Calculated properties

## reduced-density amorphous InGaZnO₄ (ρ = 5.24 g cm⁻³), Ga atom (bonded to 4 O; 3.85 Å from the defect) at an O vacancy holding one H (charge +1; as H on metal; the missing O was bonded to 2 Ga and 2 Zn; nearest metals Ga at 1.8 Å, Ga at 1.9 Å, Zn at 2.6 Å, Zn at 3.3 Å and Zn at 3.6 Å)
LAK on r²SCAN geometries results
remark: such values missed their lab check; a learned potential made the glass
⁷¹Ga NMR quadrupolar coupling parameter C_Q: 16.4 MHz